{"formula": "Mg2Pt3O8", "sg": "C2/m, no. 12", "case": "magnesium-site scandium (Sc_Mg), at the chemical potentials of the host's decomposition phases", "xc": "r2SCAN with HSE06 band edges", "energy of formation for net charge +1 with the electron chemical potential at the VBM [eV]": 0.08, "energy of formation for net charge 0 with the electron chemical potential at the VBM [eV]": 2.08, "energy of formation for net charge -1 with the electron chemical potential at the VBM [eV]": 4.30}
{"formula": "Sc3RuZn2", "sg": "P4/mmm", "case": "(100) surface, ending in half a plane of Sc over RuZn2", "xc": "r²SCAN", "half the trace of the surface stress tensor (tensile positive) [N/m]": 1.9}